Crystal, Theory, Shortest distance to an Ru atom at the most stable adsorption site [Å], Height above the topmost atom of the clean surface at the most stable adsorption site [Å], Bader charge at the most stable site [e], Absolute Hirshfeld spin moment of the adatom at its most stable site [μB], ΔE_hcp-fcc [eV]
individual Sb atom on the (0001) surface of Ru, r2SCAN+rVV10, 2.63, 2.08, 0.18, 0.00, -0.061